Calculated properties

At the PBEsol+DMFT level, rhombohedral PdPt2Co in R-3m, #166 shows a largest local d moment surviving at long times in the paramagnet of 1.528 Bohr magnetons, a highest instantaneous on-site magnetic moment of the d electrons of 1.894 Bohr magnetons and a mass enhancement factor of 2.608.